| Compound | Symmetry | measured | Method | Remark | Computed Eg [eV] |
|---|---|---|---|---|---|
| Bi3WO7 | C2 | - | HSE | - | 1.4 |
| Cd2HgS3 | Cc, #9 | - | HSE | - | 1.5 |
| AlTaO4 | P2/c | - | r²SCAN | - | 4.2 |
| C3Co2Tb4 | P2/m, #10 | - | r²SCAN | 4f levels left out | 0.0 |
| Al11NO15 | P1, #1 | - | HSE | - | 6.0 |
| orthorhombic CaO3Zr | - | - | HSE | - | 5.7 |
| Ag3CuS2 | I41/a, #88 | Ag3CuS2 (tetragonal, I41/amd): band gap 1.05 eV (298 K, direct, approximate value) | DD-RSH-CAM with spin-orbit coupling | - | 2.1 |
| HgMgP4Sn2 | I-4, #82 | - | HSE | - | 1.4 |
| HfNi6Si4 | R-3m | - | r²SCAN | - | 0.0 |
| CaNiSi2O6 | C2/c | - | HSE | - | 6.0 |
| F4MgPb | Cmc21, #36 | - | HSE | - | 6.4 |
| Ni3AlO6 | R3 | - | r2SCANh | - | 1.1 |